Computed values

LDA on r2SCAN+rVV10 geometries predicts that a zero-bias MIM junction of FE HfO2(111) (Pca2_1) with Ru(0001) on both sides (6 cation planes thick, hcp Ru strained to fit the film, abrupt single-domain model, polarization counted from cubic fluorite, with 1/2 N added for each outermost cation at its top interface, polarized away from the top interface) (remark: not checked against measurements; includes any change in the interface's reconstruction) has a ΔE(stoichiometric → N-rich interface), with N taken from N2 at 0 K, uncorrected of -0.85 eV per N added.